Simulation summary

Formula  Space group  Case  Functional  Result
Hf1 S4 Zr1  P-3m1  Cl dopant on a S site (ClS) (next to 3 Zr), substitution level 1/16  rev-vdW-DF2  unit-cell edge length a 3.619 Å; lattice constant c 11.70 Å; average of the 3 shortest interatomic distances from the doping site 2.671 Å; relative change in mean atomic volume -0.200 %
Ge3 Si4 Sn1  P1  -  DFT-r2SCAN  unit-cell edge length a 3.996 Å; unit-cell parameter b 6.933 Å; lattice constant c 6.941 Å